Simulation summary

| crystal | symmetry | system | theory | remark | result |
|---|---|---|---|---|---|
| Ba2CoO4 | Pnma | - | r2SCAN+U | - | formation energy per atom -2.26 eV atom⁻¹ |
| orthorhombic perovskite potassium calcium chloride | - | - | r2SCAN+rVV10 | - | G-modulus 12 GPa; E-modulus 32 GPa |
| Nb3Ni3Ga2 | Cmcm | (1 1 2) surface, no spin | r2SCAN | - | work function φ 4.09 eV |
| Cu2ZnSiTe3S | Cm | Ag at the Zn position | a hydrogen-like model (on r2SCAN's band mass) | a hydrogen-like estimate | defect acceptor level above the valence band edge 0.03 eV; ionization energy of the deepest defect level, measured from the nearer band edge 0.03 eV |